DFT results

formula & space group & case & theory & mean distance from B to 3 O neighbours (for the defect's B with the shorter distance to its nearest O) [Å] & mean distance from B to 3 O neighbours (for the defect's B with the longer distance to its nearest O) [Å] & net spin moment [μB] \\
\hline
quartz (SiO$_{2}$) & #154 & boron-for-silicon substitution paired with a boron-for-silicon substitution, charge state -1, C1 symmetry & DFT-r2SCAN & 1.441 & 1.445 & 1 \\